Ga2Cu2TeSe3 (C2) | perturbation theory (r²SCAN) | ε_inf specified in the AMSET settings: 10.2
B-diniobium pentoxide (C2/c), temperature: 300 | HSE06 hybrid DFT | lattice part of the thermal conductivity parallel to c at room temperature (Boltzmann transport theory, HSE06 hybrid DFT): 7.31 W/(m·K) [measured: Nb2O5 (amorphous): thermal conductivity = 1 W/(m K) (film, 298 K, before heating, picosecond thermoreflectance)]
chalcopyrite zinc germanium diphosphide (I-42d) | r²SCAN+rVV10 | elastic shear modulus: 55 GPa | elastic modulus: 137 GPa
Ga4NiY (Cmcm) | r2SCAN meta-GGA | bulk modulus B0: 98 GPa
Pd4Ca2As3 (I-4m2) | anisotropic Eliashberg theory in r²SCAN | Tc (anisotropic Eliashberg, r2SCAN, any SOC correction included): 1.2 K
Sn2CuNa (Cmcm) | r2SCAN meta-GGA | cell volume per atom: 23.8 Å^3/atom
post-perovskite PtCaO3, temperature: 300 | DFT (PBEsol) | largest principal value of the PBEsol BTE lattice thermal conductivity tensor at room temperature: 42.32 W/(m·K) | average κL at room temperature without isotope scattering (PBEsol, phonon BTE): 24.74 W/(m·K) | four-phonon scattering fraction for heat-carrying phonons at room temperature (BTE, PBEsol): 5.3 % | PBEsol BTE phonon MFP at 50% thermal conductivity accumulation at room temperature: 44.5 nm | a-axis lattice thermal conductivity at room temperature (BTE, PBEsol): 42.32 W/(m·K) | κL along b at room temperature (BTE, PBEsol): 10.83 W/(m·K)
BiYCaSrO6 (P-1) | r2SCAN meta-GGA | net magnetic moment μ: 0.00 μB/atom
ErO4N (Aem2) | r2SCAN meta-GGA | elastic shear modulus: 21 GPa | elastic modulus: 51 GPa
CoRb2F4 (I4/mmm) | r2SCAN meta-GGA | net magnetic moment μ: 0.00 μB/atom
AgInSnS4 (Imma) | DD-r²SCANH with spin-orbit coupling | offset of the lowest direct gap above the band gap computed with DD-r²SCANH: 0.11 eV
Zn7CaO8 (P3m1) | Boltzmann equation in r²SCAN | κph anisotropy ratio (max/min, 300 K, r2SCAN-BTE): 1.08 | 300 K lattice thermal conductivity (LTC) in the lowest-κ direction from r2SCAN Boltzmann transport calculations: 12.64 W/(m·K) | average frequency-normalised phonon linewidth at room temperature (Boltzmann transport, r2SCAN): 1.45 % | κl,avg at room temperature (r²SCAN): 12.98 W/(m·K)
CuYBaTe3 (Cmcm) | r2SCAN meta-GGA | density ρ: 5.89 g/cm3 | energy above the convex hull of competing phases: -29 meV per atom | cohesive energy per atom: 4.29 eV atom⁻¹
In2Mg2Te5 (P-3m1) | r²SCAN+rVV10 | bulk modulus B0: 30 GPa
Mo2Ta2C3 (R-3m) | r2SCAN meta-GGA | net magnetic moment μ: 0.00 μB/atom
Cu2AgSbS4(1 1 2) slab (I-42m) | r²SCAN+rVV10 | γ_surf: 0.49 J m-2